ordered Ga1.5Al0.5S3 (space group Cm)
functional: HSE06@PBE
theoretical Eg (direct): 2.052 eV

ordered Hf0.5Zr0.5O2 (space group P-4m2), +1.6% [110] uniaxial strain
functional: PBE
conduction-band effective mass: 0.86 m₀